DFT results

formula  symmetry  system  functional  remark  heat of formation [eV/atom]
RbMnHfF7  Cmcm  -  PBE+U  -  -3.66
KLaZr2O6  P4/mmm  -  vdW-DF  doubtful: it includes the strain energy of another functional's geometry  -3.42
GaAl2As2Sb  Cm  -  MACE-MPA-0+D3(BJ) (machine-learned potential)  -  -0.27
B6N5Sb  Cm  -  LDA  -  -0.87
GaAlNP  P3m1  -  PBEsol  -  -0.54
Ba2SnS4  Ama2  -  PET-MAD-S 1.6 (machine-learned potential)  -  -1.72
RhAg3Sn4  P2/m  -  PET-OMAD-S (machine-learned potential)  -  -0.11
InGa  R-3m  -  PET-OMat-S (machine-learned potential)  -  0.04
Sn2GeSiO8  P2/m  -  PBEsol  -  -1.95
Na2LiGa3S3Se3  P31m  P31m ordering, 33% unlike pairs  WC  doubtful: it includes the strain energy of another functional's geometry  -0.81
Mn2HfTiO6  R3  -  PBEsol  doubtful: it includes the strain energy of another functional's geometry  -2.62
ZrTiGe2Si2  C2  -  r²SCAN  doubtful: it includes the strain energy of another functional's geometry  -0.44